Task: estimate the LDA result for HfZr5Rh4Cu2 [I4mm, #107] (remark: doubtful: it includes the strain energy of another functional's geometry).
Answer: energy of mixing ΔE_mix (reference states: Hf3Rh2Cu and Zr3Rh2Cu, both in space group P4/mmm) 3.128 meV/atom